Relaxed structures from a DFT study of Si on Ga's site at the P core of the 90° Shockley partial in GaP (F-43m)

They can include metastable forms and reference structures, such as a clean host or a free molecule. Learned potentials proposed many of the starting structures, and made any amorphous part.

The defect in the dipole's cell (Ga287P288Si, charge -1), relaxed in r2SCAN:
576
Lattice="18.8726 -18.9398 0.0166 21.1277 18.9398 -0.0294 0 0 15.4207" pbc="T T T"
Ga 21.846 -15.377 0.013
P 15.071 -13.015 0.01
P 21.751 -13.014 0.008
Ga 17.303 -12.224 0.011
P 10.556 -9.867 0.017
P 17.276 -9.857 0.008
P 23.925 -9.836 0.003
Ga 19.507 -9.072 0.008
P 19.544 -6.708 0.008
P 26.169 -6.709 0.007
Ga 8.265 -5.877 0.014
Ga 15.099 -5.901 0.001
Ga 21.772 -5.917 0.006
Ga 28.388 -5.937 0.031
P 21.892 -3.552 0.005
P 28.471 -3.573 0.032
P 34.819 -3.633 -0.003
P 8.175 -3.517 0.012
Ga 3.655 -2.755 0.014
Ga 17.496 -2.756 0.002
Ga 24.123 -2.759 0.001
P 17.832 -0.407 0.002
Ga 1.055 0.399 0.019
Ga 7.592 0.392 0.048
P 34.065 2.722 0.011
P 20.337 2.759 -0.003
P 13.813 2.888 -0.007
Ga 16.004 3.609 0.001
Ga 22.579 3.558 -0.007
Ga 36.293 3.557 -0.01
P 29.447 5.8 0.004
P 22.685 5.92 -0.003
P 16.073 5.952 0.007
Ga 18.279 6.723 -0.001
Ga 24.928 6.698 -0.002
Ga 31.676 6.674 -0.003
P 11.668 9.055 -0.008
P 18.296 9.076 0.004
P 24.958 9.067 -0.004
Ga 13.874 9.826 0.027
Ga 20.505 9.868 -0.004
Ga 27.195 9.859 0.005
P 20.464 12.227 -0.006
P 27.166 12.23 -0.009
Ga 16.041 12.959 -0.004
Ga 22.679 13.02 -0.012
P 22.568 15.38 -0.02
Ga 18.111 16.16 -0.02
P 3.301 -0.4 0.07
Ga 29.427 3.37 0.064
P 13.845 12.172 0.068
Ga 13.387 0.589 0.233
Ga 30.683 -2.762 0.266
P 31.33 -0.496 0.745
Ga 11.163 0.585 1.293
P 33.331 -0.616 1.715
P 11.771 -3.429 1.788
P 10.553 2.831 1.825
P 16.319 -16.174 1.934
Ga 18.536 -15.374 1.939
P 18.427 -13.014 1.936
P 25.042 -12.981 1.914
Ga 13.91 -12.257 1.938
Ga 20.645 -12.226 1.935
P 13.908 -9.868 1.932
P 20.613 -9.865 1.932
P 27.22 -9.859 1.918
Ga 16.153 -9.071 1.937
Ga 22.828 -9.069 1.933
Ga 29.44 -9.135 1.932
Ga 9.44 -9.032 1.947
P 29.435 -6.803 1.942
P 16.194 -6.697 1.941
P 22.858 -6.712 1.932
P 9.45 -6.634 1.936
Ga 18.441 -5.915 1.937
Ga 25.076 -5.936 1.93
Ga 11.709 -5.816 1.873
P 25.168 -3.576 1.928
P 4.825 -3.53 1.947
P 18.568 -3.55 1.941
Ga 20.816 -2.75 1.929
Ga 27.383 -2.818 1.94
Ga 14.122 -2.697 1.904
P 27.721 -0.466 1.886
P 21.132 -0.396 1.914
Ga 23.394 0.403 1.869
Ga 37.741 0.404 1.888
P 4.073 2.763 1.922
P 17.041 2.761 1.928
P 23.695 2.756 1.913
Ga 32.818 3.423 1.937
Ga 25.98 3.516 1.919
Ga 6.242 3.611 1.89
Ga 19.255 3.556 1.927
Ga 12.716 3.672 1.899
P 32.792 5.833 1.92
P 19.361 5.918 1.927
P 26.059 5.89 1.918
P 12.764 5.999 1.926
Ga 28.325 6.643 1.938
Ga 8.369 6.742 1.875
Ga 14.978 6.721 1.934
Ga 21.581 6.715 1.924
P 28.34 9.046 1.924
P 14.982 9.064 1.95
P 21.614 9.078 1.925
Ga 17.186 9.849 1.932
Ga 23.84 9.872 1.922
P 17.145 12.201 1.932
P 23.812 12.238 1.918
Ga 19.342 13.005 1.921
Ga 26.041 13.044 1.92
P 19.228 15.364 1.906
Ga 21.421 16.169 1.903
P 21.1 18.529 1.903
Ga 31.63 -6.042 2.046
Ga 33.756 -2.925 1.962
Ga 7.057 -2.684 1.979
P 14.635 -0.382 1.977
Ga 4.45 0.406 1.98
Ga 16.831 0.397 1.952
P 6.736 -0.328 2.1
P 30.488 2.622 2.068
P 31.588 -3.715 2.176
Ga 29.919 0.287 2.39
P 11.316 -0.349 3.521
Ga 34.301 0.367 3.723
P 12.813 -6.633 3.833
Ga 24.118 -2.766 3.849
Ga 10.756 -2.642 3.768
P 24.39 -0.409 3.825
P 36.603 -0.416 3.771
Ga 1.067 0.401 3.839
Ga 26.606 0.376 3.751
P 34.049 2.726 3.836
P 13.743 2.766 3.815
P 7.283 2.888 3.838
Ga 36.292 3.545 3.825
Ga 22.587 3.558 3.842
Ga 9.479 3.657 3.77
P 22.697 5.924 3.846
P 9.467 5.996 3.797
Ga 24.94 6.712 3.843
P 24.978 9.087 3.844
Ga 27.221 9.893 3.845
P 20.455 12.216 3.847
P 27.221 12.285 3.84
Ga 22.668 13.01 3.842
P 22.55 15.37 3.832
Ga 18.125 16.169 3.833
P 19.648 -16.177 3.864
Ga 21.854 -15.379 3.868
P 15.067 -13.027 3.861
P 21.745 -13.022 3.862
Ga 17.301 -12.232 3.861
Ga 23.949 -12.23 3.856
P 10.558 -9.867 3.871
P 17.277 -9.866 3.86
P 23.909 -9.877 3.858
Ga 19.508 -9.078 3.86
Ga 26.117 -9.111 3.85
Ga 12.792 -9.027 3.853
P 26.118 -6.772 3.859
P 19.547 -6.714 3.859
Ga 28.339 -6.085 3.866
Ga 15.079 -5.873 3.866
Ga 21.773 -5.917 3.857
Ga 8.337 -5.773 3.869
P 28.327 -3.767 3.859
P 21.892 -3.556 3.854
P 34.849 -3.635 3.894
P 15.176 -3.503 3.875
P 8.358 -3.359 3.873
Ga 3.632 -2.764 3.863
Ga 17.467 -2.739 3.866
P 3.297 -0.406 3.861
P 17.819 -0.391 3.915
Ga 13.526 0.387 3.887
Ga 20.071 0.404 3.867
P 27.073 2.711 3.872
P 20.345 2.761 3.851
Ga 15.95 3.546 3.85
P 16.045 5.907 3.86
P 29.427 5.854 3.908
Ga 11.672 6.746 3.852
Ga 18.257 6.695 3.854
Ga 31.678 6.674 3.852
P 11.665 9.08 3.86
P 18.284 9.053 3.856
Ga 13.886 9.804 3.889
Ga 20.494 9.855 3.852
P 13.869 12.137 3.93
Ga 16.051 12.954 3.876
Ga 29.403 3.461 3.965
Ga 30.447 -2.92 4.105
Ga 7.73 0.581 4.098
P 29.861 -0.622 4.677
Ga 9.948 0.578 5.164
P 27.784 -0.609 5.533
P 33.425 -0.468 5.703
Ga 37.732 0.397 5.703
P 10.522 2.824 5.681
Ga 8.373 6.733 5.74
P 21.122 18.539 5.737
P 16.302 -16.18 5.784
Ga 18.526 -15.383 5.79
P 18.42 -13.021 5.792
P 25.04 -12.981 5.797
Ga 13.946 -12.218 5.788
Ga 20.639 -12.233 5.791
P 20.606 -9.871 5.79
P 27.221 -9.862 5.779
P 13.925 -9.843 5.777
Ga 16.167 -9.062 5.786
Ga 22.82 -9.079 5.784
Ga 29.436 -9.118 5.806
Ga 9.44 -9.03 5.797
P 29.431 -6.782 5.815
P 16.206 -6.696 5.781
P 22.844 -6.724 5.787
P 9.449 -6.634 5.796
Ga 25.061 -5.963 5.786
Ga 18.45 -5.915 5.785
Ga 11.706 -5.817 5.779
P 4.801 -3.556 5.781
P 18.578 -3.554 5.781
P 25.129 -3.612 5.787
P 11.759 -3.426 5.778
Ga 27.339 -2.917 5.77
Ga 20.824 -2.754 5.782
Ga 33.731 -2.832 5.796
Ga 7.019 -2.698 5.781
Ga 14.081 -2.676 5.824
P 21.143 -0.401 5.785
Ga 4.294 0.397 5.818
Ga 16.677 0.405 5.837
Ga 23.37 0.416 5.762
P 4.066 2.766 5.783
P 17.021 2.759 5.784
P 23.675 2.768 5.776
Ga 19.249 3.546 5.777
Ga 32.921 3.535 5.798
Ga 6.245 3.611 5.787
Ga 12.724 3.577 5.75
Ga 25.942 3.55 5.768
P 12.752 5.933 5.766
P 19.356 5.912 5.781
P 26.043 5.918 5.779
P 32.842 5.906 5.778
Ga 14.963 6.694 5.792
Ga 21.58 6.705 5.774
Ga 28.296 6.704 5.803
P 14.98 9.041 5.813
P 21.611 9.069 5.776
P 28.328 9.086 5.784
Ga 17.187 9.825 5.788
Ga 23.838 9.859 5.772
P 17.157 12.175 5.791
P 23.803 12.224 5.767
Ga 19.347 13.005 5.776
Ga 26.03 13.025 5.762
P 19.237 15.368 5.763
Ga 21.43 16.175 5.762
Ga 31.638 -6.045 5.869
P 6.482 -0.383 5.854
P 14.383 -0.324 5.944
P 30.685 2.701 5.91
P 31.604 -3.707 5.954
Ga 31.283 0.401 6.236
P 9.795 -0.372 7.372
Ga 10.401 -2.665 7.616
P 24.516 -0.406 7.629
Ga 26.813 0.387 7.577
Ga 34.531 0.364 7.585
Ga 9.494 3.628 7.625
P 19.644 -16.177 7.719
Ga 21.847 -15.378 7.722
P 15.072 -13.016 7.72
P 21.75 -13.015 7.719
Ga 17.304 -12.224 7.721
Ga 23.946 -12.189 7.712
P 10.559 -9.858 7.728
P 17.276 -9.857 7.718
P 23.922 -9.839 7.713
Ga 12.801 -9.05 7.709
Ga 19.507 -9.072 7.718
Ga 26.139 -9.07 7.705
P 12.841 -6.672 7.687
P 19.544 -6.707 7.718
P 26.16 -6.717 7.716
Ga 28.378 -5.959 7.735
Ga 8.265 -5.874 7.724
Ga 15.1 -5.9 7.712
Ga 21.772 -5.916 7.716
P 21.892 -3.551 7.714
P 28.44 -3.595 7.733
P 34.834 -3.647 7.709
P 8.175 -3.514 7.722
P 15.226 -3.539 7.707
Ga 3.658 -2.756 7.723
Ga 17.496 -2.755 7.713
Ga 24.121 -2.755 7.707
P 17.831 -0.406 7.713
P 36.742 -0.423 7.663
Ga 1.06 0.398 7.724
Ga 20.062 0.404 7.698
P 27.101 2.734 7.667
P 34.08 2.71 7.711
P 7.334 2.776 7.694
P 20.335 2.76 7.708
P 13.813 2.888 7.705
Ga 16.004 3.609 7.714
Ga 22.576 3.56 7.704
Ga 36.305 3.558 7.698
P 22.683 5.922 7.707
P 29.427 5.874 7.724
P 9.463 5.969 7.662
P 16.074 5.951 7.721
Ga 11.674 6.714 7.692
Ga 18.28 6.721 7.712
Ga 24.924 6.703 7.709
Ga 31.678 6.685 7.707
P 11.668 9.052 7.705
P 18.298 9.073 7.719
P 24.956 9.071 7.706
Ga 13.878 9.814 7.741
Ga 20.507 9.866 7.706
Ga 27.191 9.87 7.712
P 20.467 12.225 7.703
P 27.164 12.238 7.7
Ga 16.048 12.946 7.71
Ga 22.681 13.018 7.698
P 22.57 15.378 7.689
Ga 18.124 16.149 7.693
P 3.305 -0.402 7.777
Ga 7.592 0.391 7.758
Ga 29.409 3.484 7.772
P 13.851 12.159 7.785
Ga 30.662 -2.886 7.934
Ga 13.387 0.589 7.945
P 31.269 -0.595 8.452
Ga 11.163 0.586 9.005
P 33.334 -0.59 9.376
P 11.772 -3.426 9.498
P 27.676 -0.459 9.55
P 10.553 2.831 9.537
P 16.328 -16.172 9.643
Ga 18.542 -15.372 9.648
P 18.43 -13.013 9.646
P 25.042 -12.981 9.625
Ga 13.911 -12.256 9.648
Ga 20.647 -12.225 9.645
P 13.91 -9.867 9.642
P 20.614 -9.864 9.643
P 27.219 -9.858 9.629
Ga 16.154 -9.07 9.648
Ga 22.828 -9.069 9.643
Ga 29.439 -9.133 9.644
P 22.857 -6.711 9.642
P 9.451 -6.628 9.646
Ga 18.443 -5.914 9.647
Ga 25.073 -5.935 9.64
Ga 11.711 -5.812 9.583
P 25.163 -3.575 9.635
Ga 33.753 -2.911 9.647
Ga 27.375 -2.812 9.648
Ga 14.124 -2.696 9.615
Ga 20.819 -2.749 9.64
P 21.14 -0.395 9.622
Ga 23.405 0.404 9.575
Ga 37.768 0.409 9.601
P 4.072 2.763 9.632
P 17.042 2.76 9.64
P 23.697 2.758 9.621
Ga 32.827 3.414 9.639
Ga 25.981 3.518 9.627
Ga 6.242 3.611 9.601
Ga 19.257 3.556 9.64
Ga 12.716 3.672 9.611
P 32.794 5.829 9.625
P 19.362 5.917 9.64
P 26.055 5.896 9.629
P 12.764 6 9.638
Ga 8.369 6.743 9.586
Ga 14.979 6.721 9.648
Ga 21.582 6.714 9.637
P 21.615 9.078 9.637
P 28.333 9.075 9.638
Ga 17.187 9.848 9.647
Ga 23.841 9.872 9.635
P 17.148 12.202 9.649
P 23.812 12.238 9.63
Ga 19.347 13 9.632
Ga 26.041 13.045 9.633
P 19.236 15.357 9.619
Ga 21.427 16.167 9.615
P 21.118 18.529 9.612
Ga 9.441 -9.024 9.657
P 29.43 -6.798 9.654
P 16.195 -6.696 9.652
P 4.825 -3.53 9.659
P 18.57 -3.549 9.652
Ga 7.058 -2.683 9.69
P 14.636 -0.381 9.689
Ga 4.45 0.406 9.69
Ga 16.833 0.396 9.665
P 30.474 2.663 9.73
Ga 28.308 6.686 9.655
P 14.983 9.064 9.667
Ga 31.627 -6.05 9.755
P 6.736 -0.328 9.81
P 31.591 -3.713 9.882
Ga 29.839 0.375 10.039
P 11.316 -0.349 11.232
P 12.814 -6.63 11.543
Ga 10.756 -2.642 11.479
P 24.398 -0.408 11.534
P 36.644 -0.423 11.475
Ga 26.62 0.371 11.476
Ga 34.348 0.359 11.456
P 34.058 2.717 11.541
P 13.743 2.766 11.526
P 7.282 2.889 11.549
Ga 36.296 3.547 11.532
Ga 9.479 3.659 11.481
P 9.468 5.999 11.508
P 22.552 15.37 11.546
Ga 18.134 16.166 11.543
P 19.649 -16.175 11.576
Ga 21.854 -15.378 11.579
P 15.071 -13.025 11.57
P 21.747 -13.02 11.573
Ga 17.303 -12.23 11.571
Ga 23.951 -12.227 11.567
P 10.561 -9.863 11.578
P 17.279 -9.864 11.571
P 23.911 -9.873 11.568
Ga 19.509 -9.076 11.57
Ga 26.12 -9.104 11.561
Ga 12.794 -9.024 11.562
P 26.121 -6.764 11.569
P 19.549 -6.713 11.57
Ga 28.339 -6.062 11.579
Ga 15.081 -5.872 11.577
Ga 21.774 -5.916 11.569
Ga 8.338 -5.772 11.582
P 28.33 -3.739 11.573
P 21.895 -3.555 11.565
P 34.84 -3.606 11.597
P 15.178 -3.502 11.585
P 8.358 -3.358 11.585
Ga 3.633 -2.764 11.576
Ga 24.123 -2.765 11.564
Ga 17.47 -2.739 11.577
P 3.3 -0.405 11.574
P 17.826 -0.391 11.626
Ga 1.072 0.402 11.554
Ga 13.526 0.387 11.598
Ga 20.081 0.402 11.579
P 27.085 2.715 11.575
P 20.349 2.76 11.563
Ga 15.951 3.546 11.562
Ga 29.411 3.503 11.646
Ga 22.593 3.555 11.554
P 16.045 5.907 11.572
P 22.698 5.922 11.559
P 29.425 5.881 11.602
Ga 18.257 6.695 11.566
Ga 24.941 6.71 11.558
Ga 31.683 6.68 11.556
Ga 11.672 6.75 11.563
P 11.665 9.086 11.572
P 18.285 9.054 11.569
P 24.978 9.086 11.558
Ga 13.884 9.817 11.602
Ga 20.495 9.855 11.564
Ga 27.22 9.897 11.566
P 13.864 12.155 11.648
P 20.457 12.215 11.561
P 27.22 12.288 11.556
Ga 16.045 12.975 11.582
Ga 22.67 13.01 11.555
Ga 30.455 -2.886 11.799
Ga 7.729 0.582 11.81
P 29.825 -0.572 12.256
Si 31.559 0.721 12.612
Ga 9.947 0.578 12.875
P 27.767 -0.601 13.295
P 33.387 -0.433 13.436
Ga 37.737 0.401 13.422
P 10.522 2.825 13.392
P 16.3 -16.177 13.497
Ga 18.524 -15.383 13.502
P 18.42 -13.02 13.502
P 25.041 -12.979 13.507
Ga 13.951 -12.213 13.497
Ga 20.64 -12.233 13.502
P 20.606 -9.871 13.5
P 27.222 -9.856 13.489
P 13.927 -9.84 13.487
Ga 16.169 -9.06 13.496
Ga 22.82 -9.078 13.495
Ga 29.436 -9.106 13.516
Ga 9.44 -9.034 13.508
P 29.428 -6.769 13.526
P 16.207 -6.695 13.491
P 22.845 -6.724 13.498
P 9.449 -6.637 13.507
Ga 25.062 -5.961 13.5
Ga 18.452 -5.914 13.496
Ga 11.706 -5.818 13.49
P 4.801 -3.556 13.495
P 18.58 -3.554 13.492
P 25.134 -3.613 13.501
P 11.759 -3.427 13.489
Ga 27.343 -2.904 13.502
Ga 20.827 -2.754 13.494
Ga 33.701 -2.82 13.5
Ga 7.019 -2.698 13.493
Ga 14.081 -2.677 13.534
P 21.154 -0.402 13.499
Ga 4.293 0.398 13.532
Ga 16.68 0.404 13.546
Ga 23.386 0.411 13.48
P 30.711 2.654 13.514
P 4.066 2.767 13.495
P 17.023 2.757 13.494
P 23.684 2.764 13.489
Ga 19.25 3.545 13.487
Ga 25.954 3.539 13.478
Ga 6.245 3.613 13.498
Ga 12.723 3.578 13.46
Ga 32.933 3.553 13.5
P 12.752 5.934 13.476
P 19.357 5.911 13.492
P 26.049 5.908 13.492
P 32.847 5.917 13.486
Ga 8.373 6.738 13.451
Ga 14.962 6.698 13.501
Ga 21.581 6.704 13.486
Ga 28.306 6.684 13.524
P 14.978 9.047 13.522
P 21.612 9.069 13.489
P 28.332 9.071 13.5
Ga 17.184 9.834 13.496
Ga 23.839 9.858 13.485
P 17.152 12.187 13.497
P 23.804 12.223 13.48
Ga 19.345 13.007 13.487
Ga 26.03 13.025 13.478
P 19.234 15.368 13.478
Ga 21.427 16.177 13.474
P 21.125 18.541 13.452
Ga 31.625 -6.004 13.582
P 6.481 -0.383 13.566
P 31.571 -3.661 13.681
P 14.384 -0.325 13.654
P 9.795 -0.373 15.082
Ga 10.401 -2.666 15.327
Ga 26.823 0.369 15.327
Ga 9.495 3.629 15.335
P 19.642 -16.176 15.432
Ga 23.947 -12.187 15.423
Ga 12.799 -9.055 15.419
Ga 26.142 -9.063 15.417
P 12.84 -6.675 15.398
P 15.226 -3.541 15.418
P 24.52 -0.412 15.362
P 36.714 -0.415 15.363
Ga 20.063 0.403 15.407
Ga 34.485 0.377 15.351
P 27.1 2.712 15.386
P 7.334 2.776 15.404
P 9.463 5.971 15.372
Ga 11.674 6.717 15.4
